Calculated properties

ε-FeSi in P213
functional: optPBE-vdW
theoretical occupied-unoccupied gap: 0.178 eV

NaTiS2 (sodium titanium disulfide), (11-20)-oriented film, about 10 Å thick, with K for the outermost Na
functional: HSE06
work function Φ: 2.94 eV